Simulation summary

LaZrSbO$_6$ (P312, #149) | DFT (r2SCAN) | energy of formation -2.9 eV per atom
Ba$_2$Tl$_2$O$_5$ (Ima2, #46) | hybrid DFT (HSE06) | energy of formation -1.6 eV per atom
ordered HgSn$_{0.5}$Ge$_{0.5}$As$_2$ (I$\bar{4}$, #82) | vdW-DF-cx (remark: doubtful: it includes the strain energy of another functional's geometry) | energy of formation 0.1 eV per atom
Li$_2$CaI$_4$ (C2/m, #12) | r²SCAN+D3(BJ)-ATM | energy of formation -1.8 eV per atom
ScRuCoP$_2$ (I$\bar{4}$m2, #119) | r²SCAN+rVV10 | energy of formation -1.0 eV per atom
Na$_2$HgSnSe$_4$ (I$\bar{4}$, #82) | DFT (PBEsol) | energy of formation -0.6 eV per atom
BaPtH2 (No. 166) | hybrid DFT (HSE06) | energy of formation -0.7 eV per atom
KCdCl$_2$Br (P4/mmm, #123) | rSCAN | energy of formation -1.6 eV per atom
ordered MoOI$_{0.5}$Br$_{1.5}$ (P1, #1) | TM (remark: doubtful: it includes the strain energy of another functional's geometry) | energy of formation -1.1 eV per atom
ordered Cd$_{0.2}$Hg$_{0.4}$Zn$_{0.4}$Se (R3m, #160) | DFT (LDA) (remark: doubtful: it includes the strain energy of another functional's geometry) | energy of formation -0.4 eV per atom
Al$_4$N$_2$PAs (Cm, #8) | hybrid DFT (HSE06) | energy of formation -0.6 eV per atom
LuSbO4 (P21/c) | DFT (r2SCAN) | energy of formation -2.6 eV per atom
CaMg2Y3Te3Se3 (Cm) | DFT (LDA) (remark: doubtful: it includes the strain energy of another functional's geometry) | energy of formation -1.4 eV per atom
Ir$_4$N (Pm$\bar{3}$m, #221) | DFT (r2SCAN) | energy of formation 0.8 eV per atom
CaAl$_2$Ga$_2$O$_7$ (P$\bar{1}$, #2) | r²SCAN+D3(BJ)-ATM (remark: doubtful: it includes the strain energy of another functional's geometry) | energy of formation -2.8 eV per atom
ordered TiS$_{1.5}$Te$_{0.5}$ (Pmn2$_1$, #31) | r²SCAN+rVV10 | energy of formation -1.4 eV per atom